Simulation summary

Ga₈Sn (space group I4/mmm), (101) slab, 8.0 Å thick film; DFT-PBEsol (remark: doubtful); γ_surf 0.55 J/m2
Y₃Pd₂Ga₃Ge (space group P6̄2m), (101̄0) slab, 19.1 Å thick film; DFT (r2SCAN); γ_surf 1.39 J/m2
Cd4ZnS4Te (space group R3m), (11-20) surface, 6.2 Å film; r2SCAN+D3(BJ); γ_surf 0.48 J/m2
AgCuNiSn (space group R3̄m), (101̄0) slab, 3.8 Å thick film; HISS (remark: doubtful: it includes the strain energy of another functional's geometry); γ_surf 1.18 J/m2